CuTa2O6 (space group P-1), (001) surface, 17.8 Å film | DFT (r2SCAN) (remark: not the ground state) | magnetic moment per atom 0.11 μ_B/atom
Fe-Mn-Co-Ni compound FeMnCo2Ni8 (space group P-31m) | DFT (r2SCAN) | magnetic moment per atom 1.30 μ_B/atom
Ta-V-Mn-Co compound TaV3Mn4Co8 (space group Pm-3m) | DFT-PBEsol | magnetic moment per atom 1.43 μ_B/atom
Ni-Zn compound Ni7Zn3 (space group C2/m), (010)-oriented surface, thickness t = 3.6 Å | hybrid DFT (HSE06) (remark: doubtful: the cells may be in different spin or electronic states, so their differences needn't come from the stated change) | magnetic moment per atom 0.62 μ_B/atom
Ni-Fe compound Ni3Fe (space group P4/nmm), (100)-oriented surface, thickness t = 4.9 Å | r²SCAN+rVV10 | magnetic moment per atom 1.33 μ_B/atom
Co-Ag-Cu-Ru compound Co2Ag2CuRu (space group C2/m) | DFT-PBEsol | magnetic moment per atom 0.79 μ_B/atom
MnCoO4 (manganese cobalt oxide) (space group C2/m) | HSE06+D3(BJ) | magnetic moment per atom 0.67 μ_B/atom
SmAgPb (space group P63mc) | hybrid DFT (HSE06) | magnetic moment per atom 1.76 μ_B/atom
Ti-Ta-Mn-Ir compound TiTaMnIr (space group F-43m), (110)-oriented surface, thickness t = 8.7 Å | DFT (r2SCAN) (remark: doubtful) | magnetic moment per atom 0.15 μ_B/atom
TiMnGaC (titanium manganese gallium carbide) (space group P63mc), (10-10)-oriented surface, thickness t = 12.8 Å | DFT-PBEsol (remark: doubtful) | magnetic moment per atom 0.22 μ_B/atom
SmPdP (samarium palladium phosphide) (space group P63/mmc) | DFT-PBEsol | magnetic moment per atom 1.81 μ_B/atom
YVO3 (space group Pnma), (001) surface, 7.8 Å film | DFT-PBEsol | magnetic moment per atom 0.40 μ_B/atom
CrNiP (chromium nickel phosphide) (space group Pnma), (001)-oriented surface, thickness t = 10.0 Å | DFT (r2SCAN) (remark: not the ground state) | magnetic moment per atom 1.04 μ_B/atom
Cs2UBr6 (space group Fm-3m), (111) surface, 6.4 Å film | DFT (r2SCAN) (remark: doubtful: the run may have ended in a false, metastable or unconverged electronic or spin state) | magnetic moment per atom 0.00 μ_B/atom
FeTa2O6 (space group C2/m) | r²SCAN+rVV10 | magnetic moment per atom 0.44 μ_B/atom
HfMoO4 (hafnium molybdenum oxide) (space group Cmmm) | hybrid DFT (HSE06) | magnetic moment per atom 0.33 μ_B/atom
MoO2 (molybdenum oxide), thin film exposing the (111) face, thickness ≈ 8 Å | MGGAC | magnetic moment per atom 0.67 μ_B/atom
Fe-Pt-Zn compound FePt5Zn4 (space group P4/mmm), (101)-oriented surface, thickness t = 11.1 Å | DFT (r2SCAN) | magnetic moment per atom 0.39 μ_B/atom
Ru-Co-Ni compound RuCo4Ni (space group Amm2) | hybrid DFT (HSE06) | magnetic moment per atom 1.59 μ_B/atom
Co5Ni2, (001) film, about 11 Å thick ({210} on the underlying cubic axes), with Fe for the outermost Co | HISS (remark: doubtful: the run may have ended in a false, metastable or unconverged electronic or spin state) | magnetic moment per atom 1.83 μ_B/atom
Mn-In-Ga-Al compound Mn3InGaAl (space group Pm) | DFT (r2SCAN) | magnetic moment per atom 1.69 μ_B/atom
YFeF6 (yttrium iron fluoride) (space group Fm-3m), (001)-oriented surface, thickness t = 4.1 Å | HISS | magnetic moment per atom 0.62 μ_B/atom
Fe-W compound FeW3 (space group Fm-3m), (110)-oriented surface, thickness t = 6.5 Å | DFT-PBEsol | magnetic moment per atom 0.40 μ_B/atom
FeZn2 (space group I41/amd), (001) surface, 10.9 Å film | HSEsol | magnetic moment per atom 0.91 μ_B/atom